Simulation summary

According to HSE06-D3(BJ)//r2SCAN+rVV10, the reaction O-GaEt(OH)* + H2O → O-Ga(OH)2* + C2H6 (co-reactant's ligand exchange; following O-H* + GaEt3 → O-GaEt2* + C2H6 and then O-GaEt2* + H2O → O-GaEt(OH)* + C2H6; the grafted Ga is bonded to one O and one OH of the surface) on hydroxylated α-cristobalite SiO2(101) (single silanols, 4.9 OH/nm²) (in-plane supercell area of 1.63 nm²) (remark: not checked against measurements; includes a rearrangement of the surface) has an adsorption energy before reaction (negative if bound) of -1.00 eV.

According to HSE06-D3(BJ)//r2SCAN+rVV10 with a ωB97M-V cluster correction, the etch step (*Ge)2(*GeF)GeF + H2O(g) → (*Ge)2GeF(OH) + *GeHF (H2O breaking the Ge-Ge dimer bond) on (2×1) Ge(100) with one fluorine atom chemisorbed on each atom of the surface dimers (simulation cell of 1.28 nm²) (remark: not checked against measurements) has an adsorption energy before reaction (negative if bound) of -0.69 eV and a reaction energy (from the separated reactants to the product) of -0.78 eV.

According to HSE06-D3(BJ)//r2SCAN+rVV10, the reaction Ti(NMe2)4 → Ti(NMe2)3* + NMe2* (dissociative adsorption) on bare β-Si3N4(0001) (in-plane supercell area of 1.50 nm²) (remark: not checked against measurements) has an adsorption energy before reaction (negative if bound) of -6.21 eV and a reaction energy (from the separated reactants to the product, at the best site found) of -6.10 eV.

According to rev-vdW-DF2//r2SCAN+rVV10, the reaction AsCl3(g) → AsCl2* + Cl* (dissociative adsorption; AsCl2 goes to the Si rest atom and Cl to the Si adatom) at an adatom and the nearest rest atom (bare Si and bare Si) on clean Si(111)-2×2 with adatoms (1.54 nm² cell) (remark: not checked against measurements) has an adsorption energy before reaction (negative if bound) of -0.68 eV and a reaction energy (from the separated reactants to the product) of -2.67 eV.